First-principles data

TASK gives the nitrogen vacancy with an added hydrogen atom near the interface of Al₂O₃ deposited on Al₀.₂₅Ga₀.₇₅N(0001) (at a depth of 1.5 Å in Al₀.₂₅Ga₀.₇₅N, measured from interface 1 between its Ga face (0001) and Al₂O₃) (remark: one site in one model; a metastable level in HSE06; includes a wider rearrangement of the stack; the same calculation in HSE06 missed its lab check) a (+1/0) charge transition level above the VBM of Al₀.₂₅Ga₀.₇₅N of 1.49 eV.